Relaxed structures from a DFT study of B on P's site in InAl3P4 (P-43m)

They can include metastable forms and reference structures, such as a clean host or a free molecule. Learned potentials proposed many of the starting structures, and made any amorphous part.

A periodic cell (Al36BIn12P47, charge -2), relaxed in r2SCAN:
96
Lattice="5.5794 11.1589 5.5794 5.5794 5.5794 -11.1589 -5.5794 11.1589 -5.5794" pbc="T T T"
Al -0.006 13.978 -13.947
P 1.478 15.304 -12.649
Al 2.832 8.358 -11.158
In 0.007 11.161 -11.157
Al 2.771 13.961 -11.184
In -0.005 16.735 -11.205
Al 2.792 19.529 -11.184
Al -2.789 13.943 -11.146
P 4.153 9.665 -9.677
P 1.466 12.615 -9.696
P 7.032 12.598 -9.704
P -1.445 15.284 -9.706
P 4.123 15.279 -9.713
P 1.457 18.188 -9.713
P 4.13 20.856 -9.708
Al 5.764 8.204 -8.526
Al 2.829 5.561 -8.367
Al 0.013 8.364 -8.369
Al 2.805 11.126 -8.385
Al -0.021 13.925 -8.354
Al 5.582 13.944 -8.376
Al 2.782 16.727 -8.375
Al -0.001 19.515 -8.376
Al 5.59 19.527 -8.369
Al 2.796 22.31 -8.37
Al -2.789 11.14 -8.33
P 4.143 7.06 -7.074
P 1.453 9.704 -7.024
P 7.023 9.685 -7.049
P -1.496 12.64 -7.016
P 4.117 12.613 -7.044
P 1.448 15.277 -7.032
P 7.036 15.274 -7.03
P 4.12 18.193 -7.042
P 1.453 20.857 -7.033
P 7.045 20.852 -7.026
P 4.12 23.774 -7.037
In 0.002 5.582 -5.573
Al 2.804 8.345 -5.6
Al -2.788 8.398 -5.585
In 5.594 11.144 -5.602
In -0.047 11.155 -5.585
Al 2.782 13.936 -5.578
Al 8.397 13.963 -5.564
In -0.024 16.723 -5.564
In 5.591 16.745 -5.575
Al 2.79 19.521 -5.572
In -5.379 11.354 -5.38
Al -2.948 13.783 -5.395
P 9.737 15.307 -4.157
P 1.461 7.036 -4.113
P -1.49 9.725 -4.102
P 4.126 9.698 -4.132
B -4.099 12.639 -4.098
P 1.444 12.608 -4.121
P 7.041 12.611 -4.125
P -1.471 15.265 -4.136
P 4.125 15.279 -4.127
P 1.453 18.191 -4.117
P 7.053 18.187 -4.116
P 4.127 20.859 -4.123
Al -2.956 11.334 -2.954
Al 2.773 5.547 -2.774
Al -0.026 8.382 -2.808
Al 2.783 11.148 -2.796
Al -0.027 13.95 -2.786
Al 5.586 13.942 -2.789
Al -2.785 16.707 -2.784
Al 2.788 16.731 -2.783
Al 0.014 19.542 -2.762
Al 0 2.778 -2.747
P -1.459 7.032 -1.457
P 4.113 7.034 -1.461
P 1.445 9.699 -1.455
P -1.481 12.607 -1.479
P 4.116 12.613 -1.459
P 7.036 15.279 -1.452
P -1.462 18.193 -1.461
P 4.122 18.195 -1.46
P 1.483 4.085 -1.427
P 1.45 15.276 -1.449
P 1.422 20.885 -1.422
In -0.008 5.536 -0.008
Al 2.78 8.364 0.004
In -0.023 11.183 -0.022
In 5.584 11.166 0.012
Al 2.789 13.948 0.011
In 0.006 16.756 0.007
P 4.128 9.695 1.456
P 1.464 12.602 1.464
P 7.043 12.609 1.474
P 4.133 15.273 1.465
P 1.463 18.209 1.464
Al 2.812 11.157 2.813
Al 2.788 16.735 2.788
P 4.149 12.572 4.15

A periodic cell (Al36BIn12P47, atomic moments summing to 1 μB), relaxed in r2SCAN with forces of up to 0.11 eV/Å left:
96
Lattice="5.5794 11.1589 5.5794 5.5794 5.5794 -11.1589 -5.5794 11.1589 -5.5794" pbc="T T T"
In 0.089 16.922 -16.605
B 1.521 18.165 -15.19
Al 0.015 13.963 -13.945
Al 2.787 22.297 -13.944
P 1.479 15.298 -12.64
P 4.117 23.771 -12.614
Al 2.784 13.956 -11.173
In 0.009 16.73 -11.188
Al 2.789 19.504 -11.183
In 5.582 22.321 -11.154
P 4.123 9.692 -9.722
P 1.444 12.615 -9.698
P -1.452 15.276 -9.709
P 4.125 15.27 -9.704
P 1.455 18.18 -9.708
P 7.042 18.188 -9.689
P 4.115 20.852 -9.721
Al 5.638 8.27 -8.549
Al 2.79 11.146 -8.383
Al -0.016 13.947 -8.351
Al 5.582 13.94 -8.37
Al 2.782 16.723 -8.372
Al 8.38 16.735 -8.352
Al 0.006 19.513 -8.373
Al 5.565 19.521 -8.375
Al 2.788 22.307 -8.382
Al 8.363 22.312 -8.371
Al -2.795 11.153 -8.349
P 4.149 7.031 -7.082
P 7.026 9.64 -7.095
P 4.113 23.78 -7.053
P 1.461 9.693 -7.043
P -1.484 12.608 -7
P 4.12 12.605 -7.045
P 1.446 15.275 -7.019
P 7.033 15.283 -7.033
P 4.104 18.19 -7.038
P 9.714 18.2 -7.017
P 1.45 20.858 -7.036
P 7.012 20.866 -7.042
In -0.002 5.583 -5.581
Al -2.782 8.387 -5.564
Al 2.815 8.359 -5.605
In 0.005 11.147 -5.578
In 5.59 11.131 -5.618
Al 2.789 13.934 -5.573
Al 8.388 13.967 -5.586
In -0.021 16.723 -5.558
In 5.572 16.742 -5.582
Al 2.774 19.521 -5.574
Al 8.353 19.537 -5.595
In 5.56 22.326 -5.581
Al -2.892 13.852 -5.489
P 1.48 7.021 -4.127
P -1.442 9.704 -4.11
P 4.138 9.691 -4.136
P 1.464 12.601 -4.117
P 7.044 12.608 -4.146
P -1.486 15.231 -4.11
P 4.12 15.28 -4.128
P 9.74 15.318 -4.13
P 1.44 18.196 -4.094
P 7.033 18.193 -4.128
P 4.11 20.859 -4.119
Al -2.835 11.254 -2.905
Al 0 2.791 -2.785
Al 2.794 5.553 -2.781
Al 0.012 8.364 -2.796
Al 2.796 11.139 -2.791
Al 0.003 13.928 -2.772
Al 5.577 13.938 -2.803
Al 2.787 16.729 -2.78
Al 8.368 16.731 -2.793
Al 5.577 19.522 -2.794
Al -0.006 19.553 -2.75
P -1.457 7.036 -1.465
P 4.122 7.022 -1.453
P -1.451 12.594 -1.46
P 4.123 12.609 -1.463
P 7.028 15.276 -1.464
P 4.114 18.201 -1.456
P 1.461 4.09 -1.427
P 1.466 9.688 -1.447
P 1.455 15.275 -1.448
P 1.44 20.916 -1.389
In -0.002 5.581 -0.012
Al 2.799 8.36 0.012
In 0.004 11.154 0.001
In 5.583 11.163 0.003
Al 2.791 13.938 0.006
Al 8.364 13.943 -0.004
P 1.461 7.026 1.46
P 4.13 9.707 1.465
P 7.039 12.613 1.463
P 4.125 15.281 1.455
P 1.46 18.198 1.457

A periodic cell (Al36BIn12P47, charge +2, atomic moments summing to 1 μB), relaxed in r2SCAN:
96
Lattice="5.5794 11.1589 5.5794 5.5794 5.5794 -11.1589 -5.5794 11.1589 -5.5794" pbc="T T T"
P 1.442 15.291 -12.632
Al 2.789 13.943 -11.173
In -0.007 16.732 -11.157
Al 2.782 19.521 -11.15
Al 2.769 8.381 -11.139
P 4.145 9.68 -9.703
P 1.453 12.601 -9.714
P -1.462 15.268 -9.706
P 4.111 15.275 -9.713
P 1.453 18.18 -9.705
P 4.127 20.849 -9.713
Al 5.588 8.303 -8.391
Al 2.789 11.147 -8.373
Al 0.005 13.946 -8.38
Al 5.582 13.951 -8.376
Al 2.785 16.731 -8.369
Al 0.005 19.519 -8.376
Al 5.574 19.515 -8.372
Al 2.792 22.297 -8.379
Al 5.599 25.076 -8.363
P 7.049 9.67 -7.067
P 4.12 12.613 -7.053
P 4.117 7.019 -7.033
P 1.455 9.689 -7.045
P -1.452 12.599 -7.044
P 1.449 15.268 -7.032
P 7.033 15.289 -7.036
P 4.113 18.187 -7.042
P 7.029 20.85 -7.04
P 1.449 20.854 -7.041
P 4.117 23.764 -7.049
Al 2.781 8.368 -5.579
In 0.005 11.153 -5.589
In 5.565 11.156 -5.598
Al -2.809 13.882 -5.573
Al 2.786 13.939 -5.578
Al 8.364 13.946 -5.601
In -0.014 16.735 -5.596
In 5.568 16.741 -5.582
Al 2.777 19.517 -5.592
In 5.571 22.307 -5.59
Al 2.791 25.099 -5.594
P 1.449 7.021 -4.13
P -1.469 9.712 -4.138
P 4.131 9.689 -4.135
P 1.457 12.601 -4.129
P 7.049 12.603 -4.14
P -1.483 15.25 -4.113
P 4.121 15.276 -4.135
P 9.712 15.284 -4.082
P 1.444 18.183 -4.112
P 7.026 18.189 -4.125
P 4.116 20.845 -4.135
B -3.924 12.868 -3.927
Al 0.024 2.802 -2.814
Al 2.791 5.569 -2.793
Al -0.01 8.363 -2.793
Al -2.83 11.175 -2.832
Al 2.793 11.151 -2.799
Al 0.011 13.941 -2.799
Al 5.569 13.938 -2.806
Al 2.783 16.717 -2.79
Al 8.342 16.747 -2.777
Al -0.017 19.526 -2.798
Al 5.567 19.519 -2.792
Al 2.806 22.327 -2.82
P -1.461 7.028 -1.464
P 4.11 7.034 -1.461
P 1.45 9.695 -1.472
P -1.494 12.629 -1.496
P 4.12 12.607 -1.47
P 1.449 15.269 -1.455
P 7.028 15.264 -1.468
P -1.452 18.192 -1.456
P 4.113 18.184 -1.464
P 1.461 4.1 -1.438
P 1.503 20.864 -1.45
In 0 5.576 -0.003
Al 2.785 8.371 0
In -0.015 11.138 -0.019
In 5.581 11.161 -0.015
Al 2.791 13.935 -0.009
In -0.001 16.728 -0.003
In 5.573 16.728 -0.012
Al 2.8 19.497 0.017
P 4.126 9.71 1.45
P 1.444 12.61 1.439
P 7.037 12.609 1.442
P 4.123 15.271 1.446
P 1.453 7.037 1.451
P 1.459 18.172 1.456
Al 2.785 5.591 2.781
Al 2.774 11.149 2.771
Al 2.793 16.716 2.789
P 4.122 12.66 4.117
In 5.463 11.051 5.46

A periodic cell (Al36BIn12P47, charge +4), relaxed in r2SCAN with forces of up to 0.11 eV/Å left:
96
Lattice="5.5794 11.1589 5.5794 5.5794 5.5794 -11.1589 -5.5794 11.1589 -5.5794" pbc="T T T"
B 2.443 19.589 -14.086
Al 3.025 16.329 -13.682
P 3.713 18.438 -12.945
P 4.169 23.836 -12.562
P 1.388 15.203 -12.544
Al -2.782 13.952 -11.165
Al 2.792 8.381 -11.106
In 5.562 11.199 -11.142
Al 2.768 13.868 -11.127
In -0.011 16.754 -11.121
In 5.579 22.302 -11.139
In 5.731 16.572 -10.953
Al 2.763 19.551 -11
P 4.194 9.69 -9.688
P 1.441 12.565 -9.666
P 7.006 12.67 -9.699
P -1.449 15.269 -9.694
P 4.044 15.278 -9.677
P 7.037 18.245 -9.682
P 4.16 20.858 -9.654
P 7.046 23.736 -9.686
P 1.431 18.178 -9.64
Al 5.727 8.411 -8.419
Al 2.799 11.115 -8.362
Al -0.008 13.931 -8.364
Al 8.359 16.739 -8.357
Al 8.376 22.283 -8.355
Al 5.579 25.029 -8.369
Al 2.81 5.618 -8.343
Al 8.358 11.351 -8.305
Al 5.572 13.979 -8.332
Al 2.761 16.751 -8.293
Al 5.577 19.529 -8.295
Al 2.788 22.286 -8.336
P 4.248 7.063 -7.094
P 4.086 12.636 -7.059
P 1.46 9.684 -7.034
P 7.155 9.751 -7.005
P -1.471 12.583 -7.001
P 1.409 15.255 -6.984
P 7.03 15.306 -7.011
P 4.114 18.189 -6.994
P 9.693 18.249 -7.038
P 1.445 20.852 -7.003
P 7.053 20.856 -6.996
P 4.11 23.756 -7.028
Al -2.693 14.135 -5.769
In 10.941 16.521 -5.792
Al 2.839 8.36 -5.629
In 0.049 11.159 -5.574
Al 8.354 13.967 -5.558
In 0.002 16.833 -5.631
Al 2.773 19.518 -5.554
In 5.559 22.298 -5.573
In 5.487 11.25 -5.522
Al 2.799 13.961 -5.547
In 5.586 16.756 -5.537
P 1.491 7.022 -4.175
P -1.408 9.642 -4.177
P 4.128 9.68 -4.126
P 1.476 12.604 -4.114
P 7.067 12.597 -4.113
P 4.14 15.275 -4.111
P 9.711 15.277 -4.058
P 1.436 18.169 -4.069
P 7.05 18.203 -4.093
P 4.113 20.845 -4.107
P -1.648 15.192 -3.973
Al 2.783 5.572 -2.828
Al 0.031 8.303 -2.813
Al 5.576 8.382 -2.752
Al 2.825 11.172 -2.785
Al 0.061 13.934 -2.799
Al 5.604 13.955 -2.782
Al 2.795 16.696 -2.772
Al 5.571 19.517 -2.78
Al 0.003 19.555 -2.786
Al 2.79 22.326 -2.817
P 1.393 4.167 -1.479
P -1.459 7.037 -1.466
P 4.05 7.056 -1.462
P 1.437 9.715 -1.494
P 4.143 12.62 -1.458
P 7.065 15.293 -1.46
P 4.113 18.175 -1.466
P 1.436 15.265 -1.437
P 1.518 20.86 -1.444
Al 2.783 8.408 0.027
In 5.586 11.174 0.009
Al 2.813 13.948 -0.016
In 5.578 16.722 -0.019
Al 2.783 19.453 0.008
P 4.125 15.279 1.447
P 4.126 9.729 1.468
P 7.049 12.623 1.452
Al 5.584 13.942 2.745

A periodic cell (Al36BIn12P47, charge -1, atomic moments summing to 0.5 μB), relaxed in r2SCAN with forces of up to 0.12 eV/Å left:
96
Lattice="5.5794 11.1589 5.5794 5.5794 5.5794 -11.1589 -5.5794 11.1589 -5.5794" pbc="T T T"
Al 0.006 13.968 -13.935
P 1.483 15.296 -12.637
P 4.113 23.776 -12.619
Al 2.787 8.379 -11.162
Al 2.785 13.955 -11.174
In 0.003 16.732 -11.197
Al 2.792 19.517 -11.192
In -0.008 11.176 -11.15
In 5.661 5.789 -10.969
P 4.139 9.673 -9.704
P 1.466 12.618 -9.695
P -1.446 15.285 -9.714
P 4.133 15.279 -9.711
P 1.459 18.189 -9.714
P 7.04 18.191 -9.694
P 4.119 20.858 -9.72
P 7.035 23.782 -9.697
Al 5.652 8.172 -8.553
Al 0 8.369 -8.367
Al 2.802 11.132 -8.384
Al -0.008 13.946 -8.36
Al 5.587 13.943 -8.375
Al 2.789 16.73 -8.377
Al 8.383 16.742 -8.35
Al 0.004 19.521 -8.378
Al 5.574 19.53 -8.374
Al 2.791 22.31 -8.376
Al 8.361 22.316 -8.367
Al -2.785 11.165 -8.338
P 4.122 7.036 -7.066
P 7.023 9.624 -7.115
P 1.452 9.705 -7.032
P -1.47 12.638 -7.028
P 4.122 12.608 -7.049
P 1.454 15.29 -7.028
P 7.038 15.282 -7.031
P 4.111 18.2 -7.04
P 9.712 18.201 -7.016
P 1.452 20.862 -7.034
P 7.016 20.868 -7.031
P 4.111 23.78 -7.043
Al 2.784 2.786 -5.571
In -0.007 5.588 -5.576
Al -2.787 8.399 -5.562
Al 2.798 8.356 -5.598
In 5.599 11.115 -5.64
In -0.029 11.16 -5.584
Al 2.787 13.939 -5.582
Al 8.388 13.964 -5.572
In -0.018 16.737 -5.559
In 5.579 16.747 -5.582
Al 2.784 19.531 -5.569
Al -2.902 13.806 -5.455
P 1.464 7.032 -4.12
P -1.466 9.719 -4.103
P 4.134 9.698 -4.143
B -4.026 12.645 -4.087
P 1.455 12.611 -4.123
P 7.036 12.6 -4.145
P -1.466 15.259 -4.137
P 4.121 15.283 -4.13
P 9.726 15.311 -4.124
P 1.451 18.212 -4.096
P 7.035 18.192 -4.12
P 4.118 20.868 -4.116
Al -2.903 11.282 -2.919
Al 0.008 2.802 -2.767
Al 2.784 5.554 -2.781
Al -0.008 8.373 -2.797
Al 2.788 11.144 -2.8
Al -0.013 13.948 -2.788
Al 5.574 13.935 -2.8
Al -2.784 16.706 -2.798
Al 2.788 16.736 -2.781
Al 8.365 16.723 -2.777
Al 0.004 19.567 -2.742
P -1.456 7.03 -1.459
P 4.122 7.035 -1.465
P 1.459 9.694 -1.452
P -1.467 12.605 -1.479
P 4.112 12.611 -1.464
P 7.018 15.27 -1.453
P 4.11 18.207 -1.453
P 1.485 4.096 -1.434
P 1.453 15.279 -1.45
P 1.433 20.939 -1.374
In 0.005 5.551 -0.012
Al 2.795 8.363 0.006
In -0.009 11.172 -0.02
In 5.579 11.168 0.005
Al 2.789 13.948 0.006
In 0.002 16.75 0.001
P 1.462 7.025 1.456
P 4.128 9.707 1.465
P 7.035 12.612 1.469
P 4.125 15.282 1.461

A periodic cell (Al36BIn12P47, charge +1, atomic moments summing to 1.5 μB), relaxed in r2SCAN with forces of up to 0.15 eV/Å left:
96
Lattice="5.5794 11.1589 5.5794 5.5794 5.5794 -11.1589 -5.5794 11.1589 -5.5794" pbc="T T T"
P 1.438 15.301 -12.63
Al 2.791 8.367 -11.151
Al 2.792 13.956 -11.169
Al 2.786 19.52 -11.153
In -0.008 16.74 -11.146
P 4.152 9.681 -9.707
P 1.458 12.608 -9.704
P -1.461 15.27 -9.699
P 4.123 15.281 -9.709
P 1.456 18.186 -9.696
P 4.13 20.852 -9.711
Al 5.614 8.311 -8.407
Al 2.801 11.148 -8.367
Al 0.002 13.951 -8.362
Al 5.588 13.953 -8.37
Al 2.791 16.731 -8.367
Al 0.005 19.526 -8.368
Al 5.58 19.519 -8.368
Al 2.793 22.299 -8.375
Al 5.581 25.098 -8.371
P 7.041 9.671 -7.059
P 4.132 7.025 -7.048
P 1.461 9.691 -7.042
P -1.466 12.605 -7.028
P 4.124 12.62 -7.046
P 1.452 15.282 -7.024
P 7.038 15.291 -7.03
P 4.114 18.194 -7.038
P 1.452 20.859 -7.032
P 7.036 20.852 -7.032
P 4.119 23.769 -7.047
Al 2.799 8.371 -5.58
In 0.015 11.159 -5.587
In 5.578 11.163 -5.596
Al 2.792 13.946 -5.576
Al 8.385 13.964 -5.592
In -0.014 16.742 -5.582
In 5.577 16.747 -5.579
Al 2.782 19.521 -5.579
In 5.574 22.314 -5.584
Al 2.788 25.097 -5.585
In -5.479 11.259 -5.479
Al -2.825 13.891 -5.548
P 1.456 7.029 -4.125
P -1.472 9.722 -4.141
P 4.137 9.701 -4.131
P 1.466 12.607 -4.124
P 7.056 12.614 -4.133
B -4.096 12.671 -4.097
P -1.478 15.251 -4.119
P 4.13 15.281 -4.13
P 9.739 15.31 -4.125
P 1.449 18.193 -4.103
P 7.042 18.193 -4.12
P 4.12 20.855 -4.124
Al 0.009 2.788 -2.79
Al 2.794 5.57 -2.781
Al -0.009 8.376 -2.789
Al -2.843 11.192 -2.844
Al 2.794 11.15 -2.79
Al 0.008 13.94 -2.795
Al 5.58 13.942 -2.798
Al 2.787 16.72 -2.788
Al 8.367 16.732 -2.79
Al -0.011 19.544 -2.775
Al 5.576 19.518 -2.792
Al 2.791 22.312 -2.793
P -1.466 7.035 -1.467
P 4.115 7.04 -1.458
P 1.453 9.7 -1.459
P -1.491 12.621 -1.492
P 4.123 12.613 -1.467
P 1.45 15.271 -1.452
P 7.037 15.275 -1.461
P -1.458 18.194 -1.46
P 4.114 18.19 -1.462
P 1.455 4.101 -1.431
P 1.457 20.89 -1.421
In 0 5.593 -0.003
Al 2.791 8.373 0.007
In -0.006 11.153 -0.009
In 5.582 11.167 -0.004
Al 2.792 13.939 -0.002
In 0.001 16.739 -0.001
In 5.577 16.734 -0.007
Al 2.789 19.519 0.002
P 1.459 7.039 1.458
P 4.13 9.712 1.455
P 1.46 12.611 1.458
P 7.041 12.613 1.461
P 4.128 15.273 1.453
P 1.46 18.19 1.459
Al 2.787 5.578 2.786
Al 2.803 11.154 2.801
Al 2.789 16.722 2.786
P 4.156 12.619 4.154

A periodic cell (Al36BIn12P47, charge +3, atomic moments summing to 0.4 μB), relaxed in r2SCAN:
96
Lattice="5.5794 11.1589 5.5794 5.5794 5.5794 -11.1589 -5.5794 11.1589 -5.5794" pbc="T T T"
B 2.103 19.244 -14.2
Al 3.014 16.29 -13.707
P 4.111 12.602 -12.595
P 1.376 15.188 -12.541
In -0.006 11.165 -11.155
Al 2.759 8.373 -11.128
In 5.585 11.178 -11.146
Al 2.756 13.868 -11.112
In -0.013 16.745 -11.114
Al 2.768 19.538 -11.129
P 4.135 9.7 -9.706
P -1.46 15.26 -9.683
P 4.078 15.298 -9.726
P 1.459 18.208 -9.704
P 4.141 20.838 -9.725
P 7.034 23.729 -9.693
P 1.408 12.598 -9.637
Al 5.507 8.329 -8.383
Al -0.014 8.374 -8.355
Al 2.766 11.128 -8.361
Al 5.599 13.979 -8.38
Al 2.796 16.776 -8.356
Al 2.786 22.281 -8.387
Al 8.378 22.288 -8.357
Al 5.566 25.024 -8.372
Al -2.762 11.227 -8.32
Al -0.05 13.951 -8.286
Al 5.567 19.537 -8.341
P 7.182 9.671 -7.202
P 4.108 12.64 -7.105
P 1.477 15.298 -7.056
P 4.121 7.008 -7.02
P 1.443 9.693 -7.011
P 7.036 15.31 -7.032
P 4.118 18.22 -7.019
P 9.694 18.244 -7.035
P 1.46 20.865 -7.031
P 7.034 20.859 -7.022
P 4.096 23.744 -7.046
P -1.553 12.686 -6.865
In 10.94 16.521 -5.775
In 5.537 11.178 -5.672
In 0.106 16.889 -5.683
Al 2.774 8.357 -5.571
In 0.008 11.187 -5.591
Al 2.803 13.968 -5.596
Al 8.355 13.956 -5.583
In 5.573 16.759 -5.573
Al 2.819 19.583 -5.554
Al 2.791 25.098 -5.581
Al -2.808 14.104 -5.319
P -1.399 9.608 -4.186
P 4.152 9.708 -4.184
P 7.048 12.56 -4.184
P -1.312 15.499 -4.165
P 1.479 6.978 -4.122
P 1.474 12.625 -4.147
P 4.138 15.273 -4.139
P 9.69 15.273 -4.06
P 1.513 18.238 -4.108
P 7.025 18.198 -4.103
P 4.132 20.911 -4.079
Al 0.027 14.022 -2.901
Al 0.044 2.809 -2.776
Al 2.796 5.539 -2.756
Al 0.018 8.283 -2.796
Al 5.592 8.407 -2.807
Al 2.837 11.192 -2.838
Al 5.59 13.921 -2.828
Al 2.794 16.709 -2.8
Al 8.33 16.743 -2.765
Al -2.685 16.887 -2.839
Al 0.032 19.55 -2.807
P -1.956 12.877 -1.976
P 4.113 7.086 -1.514
P 1.476 9.706 -1.543
P 4.144 12.614 -1.471
P 7.03 15.25 -1.467
P 1.449 15.254 -1.461
P 4.12 18.166 -1.467
P 1.468 4.104 -1.366
P -1.41 18.265 -1.429
P 1.516 20.871 -1.435
Al 2.821 8.393 -0.014
In 5.612 11.183 -0.002
Al 2.826 13.956 -0.023
In 0.002 16.724 -0.022
In 5.579 16.712 -0.012
Al 2.779 19.442 0.001
In 0.212 10.968 0.161
P 1.463 7.085 1.431
P 4.148 9.725 1.445
P 7.053 12.626 1.477
P 1.467 12.659 1.457
P 4.139 15.269 1.469
Al 2.799 11.155 2.781

A periodic cell (Al18BIn6P23, charge -1, atomic moments summing to 0.5 μB), relaxed in r2SCAN:
48
Lattice="-5.5794 -5.5794 5.5794 -5.5794 5.5794 5.5794 -5.5794 0 -11.1589" pbc="T T T"
P -6.969 -1.383 -9.713
Al -8.352 -0.004 -8.342
P -9.685 -1.488 -7.034
P -7.033 1.467 -7.029
In -11.147 -0.028 -5.584
In -5.611 -0.043 -5.588
Al -8.353 2.801 -5.572
In -11.001 -5.382 -5.491
Al -8.53 -2.978 -5.502
P -12.591 -1.481 -4.113
P -7.099 -1.51 -4.143
P -9.706 1.456 -4.126
B -9.66 -4.094 -4.045
Al -11.058 -2.958 -2.917
Al -5.609 -2.788 -2.79
Al -13.915 -0.006 -2.804
Al -8.384 -0.025 -2.794
Al -2.778 0.013 -2.788
Al -11.155 2.803 -2.777
P -7.051 -4.131 -1.458
P -9.729 -1.493 -1.49
P -4.117 -1.453 -1.463
P -12.63 1.468 -1.462
P -7.043 1.451 -1.462
P -9.681 4.142 -1.472
P -15.271 -1.405 -1.423
Al -8.385 -2.792 -0.019
In -11.185 -0.028 -0.031
In -5.574 0.012 0.001
Al -8.378 2.801 -0.009
P -9.718 -4.137 1.449
P -7.048 -1.445 1.442
P -9.727 1.458 1.437
P -12.64 -1.429 1.479
P -4.114 1.47 1.477
P -7.024 4.132 1.457
Al -14.075 0.134 2.677
Al -11.176 -2.783 2.771
Al -5.578 -2.774 2.778
Al -8.382 0.02 2.781
Al -5.57 2.822 2.818
P -7.017 -4.112 4.132
P -9.706 -1.458 4.116
P -7.028 1.461 4.129
Al -8.356 -2.774 5.583
In -11.149 0.023 5.566
Al -8.329 2.832 5.587
P -9.681 1.47 7.025

A periodic cell (Al18BIn6P23, charge +4), relaxed in HSE06:
48
Lattice="-5.5794 -5.5794 5.5794 -5.5794 5.5794 5.5794 -5.5794 0 -11.1589" pbc="T T T"
P -6.971 1.477 -7.151
Al -8.237 -2.562 -5.867
In -5.591 0.068 -5.662
Al -8.362 2.727 -5.652
P -12.569 -1.487 -4.157
P -9.714 1.441 -4.195
P -4.189 1.389 -4.092
P -7.263 -1.6 -3.992
B -8.787 -2.752 -2.978
Al -11.017 -2.759 -2.899
Al -11.179 2.723 -2.87
Al -2.834 -0.027 -2.773
Al -8.399 0.147 -2.752
Al -5.589 2.746 -2.769
P -7.529 -3.88 -1.846
P -4.16 -1.5 -1.472
P -12.642 1.414 -1.505
P -9.621 -1.414 -1.432
P -7.018 1.462 -1.415
P -9.829 3.978 -1.376
In -5.595 -0.056 -0.012
In -11.248 0.032 0.019
Al -8.389 2.709 0.041
Al -8.435 -2.789 0.113
P -12.605 -1.549 1.398
P -4.148 1.441 1.394
P -7.031 -1.49 1.463
P -9.719 1.373 1.451
P -7.104 4.116 1.452
Al -2.796 0.044 2.72
Al -5.587 2.743 2.743
Al -5.582 -2.815 2.76
Al -8.34 -0.02 2.784
Al -11.133 2.734 2.76
Al -13.777 -0.429 3.052
P -4.175 -1.392 4.041
P -7.051 -4.109 4.097
P -9.691 -1.477 4.068
P -7.04 1.455 4.092
In -5.81 5.309 5.315
In -5.619 0.003 5.543
Al -8.383 2.761 5.526
Al -8.371 -2.806 5.58
In -10.976 -0.228 5.758
P -9.697 1.458 7.015
P -7.069 4.094 7.042
Al -8.359 -0.042 8.307
P -9.663 -1.493 9.645

A periodic cell (Al18BIn6P23, charge +3, net moment 1 μB), relaxed in HSE06 with forces of up to 0.18 eV/Å left:
48
Lattice="-5.5794 -5.5794 5.5794 -5.5794 5.5794 5.5794 -5.5794 0 -11.1589" pbc="T T T"
P -7.074 -1.492 -9.651
P -7.04 1.467 -7.096
P -9.686 -1.479 -6.967
In -5.457 0.134 -5.707
Al -8.406 2.728 -5.606
Al -8.406 -2.636 -5.323
P -6.875 -1.258 -4.204
P -9.737 1.454 -4.129
B -9.051 -3.064 -3.066
Al -11.229 -2.786 -2.855
Al -8.248 0.123 -2.869
Al -2.804 0.006 -2.785
Al -13.939 0.055 -2.766
Al -11.212 2.722 -2.767
P -7.525 -3.857 -2.004
P -9.514 -1.492 -1.623
P -15.245 -1.457 -1.484
P -4.132 -1.5 -1.505
P -6.97 1.486 -1.45
P -9.732 4.042 -1.46
P -12.739 1.528 -1.342
In -11.179 -0.005 -0.149
Al -8.321 -2.755 0.026
In -5.537 -0.014 -0.035
Al -8.356 2.739 -0.014
P -12.509 -1.57 1.311
P -9.624 -4.099 1.429
P -6.973 -1.45 1.446
P -9.699 1.374 1.366
P -4.12 1.441 1.45
P -7.084 4.122 1.45
Al -11.128 2.827 2.619
Al -8.325 0.014 2.743
Al -11.099 -2.835 2.762
Al -5.558 -2.762 2.821
Al -2.821 -0.012 2.811
Al -5.575 2.77 2.759
Al -13.682 -0.435 2.938
P -7.05 -4.075 4.13
P -9.668 -1.451 4.053
P -7.033 1.471 4.094
In -5.825 5.331 5.365
In -5.586 0.021 5.543
Al -8.373 2.781 5.535
Al -8.383 -2.774 5.616
In -10.951 -0.205 5.764
P -7.043 -1.401 7.023
P -9.703 1.505 7.037

A periodic cell (Al18BIn6P23, charge +2, net moment 2 μB), relaxed in HSE06:
48
Lattice="-5.5794 -5.5794 5.5794 -5.5794 5.5794 5.5794 -5.5794 0 -11.1589" pbc="T T T"
P -7.057 -1.49 -9.636
P -9.719 -1.493 -7.013
P -7.047 1.415 -7.012
Al -8.328 -2.785 -5.603
In -5.584 -0.039 -5.575
Al -8.372 2.753 -5.543
P -7.052 -1.508 -4.073
P -9.713 1.418 -4.121
B -9.38 -3.823 -3.775
Al -11.22 -2.793 -2.751
Al -8.369 0 -2.78
Al -2.813 -0.021 -2.792
Al -11.134 2.75 -2.78
Al -5.592 2.764 -2.766
P -7.05 -4.112 -1.469
P -15.237 -1.475 -1.452
P -9.667 -1.522 -1.481
P -12.613 1.425 -1.456
P -4.117 -1.476 -1.441
P -7.039 1.434 -1.443
P -9.711 4.104 -1.448
Al -8.372 -2.828 0.035
In -11.167 -0.041 -0.012
In -5.589 -0.03 0.005
Al -8.358 2.766 0.013
P -9.697 1.411 1.438
P -9.733 -4.15 1.467
P -12.616 -1.479 1.454
P -7.039 -1.482 1.463
P -4.136 1.427 1.466
P -7.046 4.114 1.468
Al -5.571 -2.804 2.772
Al -13.914 -0.057 2.828
Al -8.364 -0.023 2.794
Al -2.821 -0.008 2.817
Al -11.119 2.752 2.792
Al -5.592 2.765 2.784
P -7.064 -4.088 4.12
P -9.708 -1.474 4.116
P -7.034 1.438 4.128
In -5.817 5.352 5.371
Al -8.414 -2.795 5.605
In -11.17 -0.048 5.57
In -5.592 -0.02 5.579
Al -8.379 2.752 5.578
P -7.041 -1.485 7.031
P -9.725 1.431 7.025
Al -8.37 0 8.347
